DFT results

Na3ReO4 (space group I-42m) by LDA => enthalpy of formation -1.83 eV per atom
Cd2Hg2SeTe3 (space group P3m1) by MVS => direction-averaged hole mass m<sub>h</sub> (harmonic mean) 0.290 m₀
SnCu<sub>5</sub> (space group F-43m) by PBEsol => average DOS within approximately ±0.2 eV of the Fermi level 0.409 states/eV per atom, unscreened plasma energy averaged over polarisation directions 6.848 eV, direction-averaged resistivity scaling figure of merit (ρ<sub>0λ</sub>) 8.769 10⁻¹⁶ Ω m²
ceria (cerium(IV) oxide) (space group Fm-3m), strained +1.5% in shear between [001] and [110] by r2SCAN => E<sub>strain</sub> 0.522 meV per atom, shear stress component 0.828 GPa
VTa<sub>2</sub>TiC<sub>2</sub> (space group Pm) by PBEsol => calculated E<sub>g</sub> 0.00 eV
ZnSiN<sub>2</sub> (zinc silicon nitride) (space group R3m) by PBEsol => Debye temperature from elastic constants 666.7 K
K<sub>2</sub>CsBr<sub>3</sub> (space group P-3m1) by N12 => direction-averaged hole mass m<sub>h</sub> (harmonic mean) 1.629 m₀, Hill-averaged shear modulus G<sub>H</sub> 6.69 GPa, Hill Young's modulus E<sub>H</sub> 16.95 GPa, elastic tensor component C<sub>11</sub> 19.98 GPa, elastic tensor component C<sub>12</sub> 6.81 GPa
ZnHf (space group P4/nmm) by HISS => calculated E<sub>g</sub> 0.00 eV
AlRh<sub>3</sub> (space group P6<sub>3</sub>/mmc) by r2SCAN => room-temperature resistivity 30.4 uOhm cm
ordered In<sub>0.5</sub>Ga<sub>0.25</sub>Al<sub>0.25</sub>Sb<sub>0.75</sub>As<sub>0.25</sub> (space group P1), +1% (001) biaxial strain by PBEsol => E<sub>strain</sub> 1.277 meV per atom, average in-plane stress (tensile positive) 0.657 GPa
PtTiSi (space group Pnma) by PBEsol => cell volume per atom 14.5 Å³/atom
ZnAg<sub>2</sub>SiO<sub>4</sub> (space group I-42m) by MN15-L => electron band mass 0.32 m₀
Ga<sub>2</sub>ZnSe<sub>2</sub> (space group R-3m) by PET-OMat-S (machine-learned potential) (remark: without LO-TO splitting) => maximum zone-center phonon frequency (no LO-TO splitting) 292 cm⁻¹
Sr4GeTeI2 (space group P2/m), -3% uniaxial strain along [100] by HISS => cell volume per atom 38.4 Å³/atom
CuBeAs (space group R-3m) by PBEsol => direction-averaged hole mass m<sub>h</sub> (harmonic mean) 0.186 m₀, Hill-averaged shear modulus G<sub>H</sub> 35.50 GPa, Hill Young's modulus E<sub>H</sub> 95.87 GPa, elastic tensor component C<sub>11</sub> 168.1 GPa, elastic tensor component C<sub>12</sub> 88.82 GPa
ecandrewsite (zinc metatitanate), uniaxial strain ∥ [0001]: +0.75% by B3LYP => calculated E<sub>g</sub> 5.01 eV [observed: unstrained ZnTiO3 (R-3): band gap = 3.1 eV]
Al2NP (space group R3m), -3.6% biaxial strain in the (0001) plane, other dimensions held by HSE06+D3(BJ) => E<sub>strain</sub> 36.42 meV per atom, average in-plane stress (tensile positive) -12.20 GPa
V2GeSn (space group Pmm2) by HSE06 => calculated E<sub>g</sub> 0.00 eV
Mo<sub>3</sub>Co (space group Immm) by LDA+SOC => average DOS within approximately ±0.2 eV of the Fermi level 1.241 states/eV per atom, largest atomic spin magnetic moment 0.894 μB, maximum on-site orbital magnetic moment (absolute value) 0.053 μB
Ti<sub>2</sub>CSi (space group Pmc2<sub>1</sub>) by PET-MAD-S 1.6 (machine-learned potential) => cell volume per atom 11.8 Å³/atom
Ag<sub>2</sub>POF<sub>5</sub> (space group Imm2) by HSE06 => enthalpy of formation -1.91 eV per atom
ZrNa<sub>2</sub>K<sub>2</sub>Se<sub>4</sub> (space group C2/m) by r2SCAN (remark: doubtful) => mean electronic dielectric constant ε<sub>∞</sub> 4.975, zero-frequency electronic refractive index (directional average) 2.231
ordered PbCdS<sub>1.5</sub>Se<sub>0.5</sub> (space group R-3m) by LDA => electron band mass 0.19 m₀
YHf2B6 (space group P6/mmm) by PBEsol => enthalpy of formation -0.92 eV per atom
InHg<sub>2</sub>AgSe<sub>3</sub>S (space group Cm) by PBEsol => Hill-averaged shear modulus G<sub>H</sub> 13.74 GPa, Hill Young's modulus E<sub>H</sub> 37.49 GPa, maximum zone-centre phonon frequency ω<sub>max</sub> of the modelled cell 269.2 cm⁻¹, mixing energy relative to AgHg<sub>2</sub>InS<sub>4</sub> and AgHg<sub>2</sub>InSe<sub>4</sub> in the Cm structure 8.953 meV per atom, Poisson's ratio (Hill) 0.364, isotropic aggregate V<sub>P</sub> 3.067 km/s
cubic V-Mo-Cr compound V2MoCr (space group F-43m, no. 216), (001) biaxial strain, ε = +3% by HSE06 (remark: without LO-TO splitting) => maximum zone-center phonon frequency (no LO-TO splitting) 310 cm⁻¹
1T-TiS2 (space group P-3m1), +2% uniaxial strain along [11-20] by HSE06+D3(BJ) => calculated minimum direct energy gap 0.929 eV, E<sub>strain</sub> 3.553 meV per atom, σ (uniaxial, tension positive) 3.128 GPa
PtCo<sub>2</sub>Ti (space group P4/mmm), -1.5% (001) biaxial strain by r2SCAN+rVV10 (remark: doubtful) => cell volume per atom 12.6 Å³/atom
BiCsSeTe (space group R3m) by WC => calculated minimum direct energy gap 1.202 eV
ordered Cs<sub>0.5</sub>Rb<sub>0.5</sub>SrAs (space group P4mm) by LC-ωPBE => calculated minimum direct energy gap 6.180 eV
LuVO<sub>4</sub> (lutetium vanadate) (space group Cmcm) by PET-OMat-S (machine-learned potential) => relative energy vs. the I41/amd polymorph 48.14 meV per atom
In4S2Te3Se (space group P1), +2% biaxial strain in the (010) plane by HSE06 => cell volume per atom 34.1 Å³/atom